According to PBEsol, SrHe2TiF6 (Fm-3m) (remark: without LO-TO splitting) has a highest-frequency Γ mode without LO–TO splitting of 632 cm⁻¹. According to r2SCAN+D4, RbClF2 (R-3m) has an ε(0) of 6. According to PBEsol, Sn3CdZnO8 (Cm) (+0.5% uniaxial strain along [010]) (remark: doubtful) has an ε(0) of 12. At the PBEsol level, Ca2AgBr5 (C2/c) shows a ΔHf of -1.7 eV atom⁻¹.